Computed values

DFT-r2SCAN run on As in Si(001) under +1.2% strain exposed to Sb at Δμ_Sb = −0.48 eV finished: surface free energy = 0.787 J/m^2, surface-clearing potential = -1.10 eV, distance from a phase boundary = 0.61 eV, segregation energy E_seg = -1.11 eV